We ran DFT (PBEsol) on the (010) face of CaRb2Br4 (C2/m) (10.8 Å slab) and found that its IP is 5.89 eV.
We ran HSE06 hybrid DFT on ZrPd2Cu (Pmmn) and found that its mean density of states in a window of roughly ±0.2 eV centred on EF is 0.316 states/eV per atom.
We ran HSE06 hybrid DFT on GeSc2Te4 (I-4) and found that its E_f is -0.77 eV atom⁻¹.
We ran HSE06 hybrid DFT on the (010) face of GaPdMg (Pnma) (6.3 Å slab) and found that its work function φ is 4.04 eV.
We ran PET-MAD-S 1.6 (machine-learned potential) on the (100) face of SnTa8 (I4/mmm) (4.9 Å slab) and found that its surface energy σ is 3.12 J m⁻².
We ran r2SCAN meta-GGA on the (100) surface of FeCuAl (P4/nmm) (7.3 Å film) and found that its mean density of states in a window of roughly ±0.2 eV centred on EF is 0.418 states/eV per atom, its spin polarization P close to the Fermi level is -23.75 % and its highest spin moment of any atom is 3.018 μ_B.
When neutral V_As (site 1 of 3) in Ag6Ba2As5 (I4/mmm) (vs. pure elements, 26 atoms/cell) is calculated with PET-MAD-S 1.6 (machine-learned potential), the formation enthalpy is 1.01 eV.
We ran DFT (PBEsol) on a neutral Ni vacancy (next to 2 Ag, 1 Au, 3 In and 4 Ni) in Ni6AuAg3In2 (P3m1) (36-atom cell) and found that its mean density of states in a window of roughly ±0.4 eV centred on EF is 1.025 states/eV per atom.
When Gd_La in Zn2Ni4Y2La (C2/m) (on 1 of 4 sublattice sites) is calculated with HSE06 hybrid DFT, the mean density of states in a window of roughly ±0.4 eV centred on EF is 0.487 states/eV per atom, the spin polarization P close to the Fermi level is 1.54 %, the net spin magnetic moment per cell is 7.269 μ_B and the highest spin moment of any atom is 7.110 μ_B.
When FeCoPt2 (Pmmm) is calculated with PET-OMat-S (machine-learned potential) (remark: without LO-TO splitting), the ω_max(Γ) is 250 1/cm.
When the (100) surface of SrAg2GaGe (I4mm) (6.7 Å film) is calculated with HSE06 hybrid DFT, the work function φ is 3.80 eV.
We ran HSE06 hybrid DFT on the (110) face of Ag2Ca3Ba2 (C2/m) (8.4 Å slab) and found that its work function φ is 2.53 eV.
We ran DFT (PBEsol) on the (100) face of GaRhZr4 (I422) (6.6 Å slab) and found that its calculated bandgap is 0.00 eV.
We ran MS-B86bl on a neutral Rh-on-Al antisite in RhCoAl2 (Fm-3m) (32-atom cell, from the pure elements) and found that its formation enthalpy is 2.75 eV.
We ran r2SCAN meta-GGA on barium aluminate (Ama2) and found that its lattice parameter a is 8.805 Å, its cell length b is 9.125 Å, its unit-cell edge length c is 5.171 Å, its ρ_calc is 4.081 g cm⁻³, its average nearest-neighbour interatomic distance is 1.893 Å and its mean Ba–neighbor distance (8 nearest neighbors) is 2.886 Å. As measured, BaAl2O4 (P63) has a density of 3.99 g/cm³.
We ran MS0 on Pd_Si (site 6 of 8) in 24R-silicon carbide (R3m) (12.5% Pd substitution) (remark: doubtful) and found that its net spin magnetic moment per cell is 0.422 μ_B and its highest spin moment of any atom is 0.137 μ_B.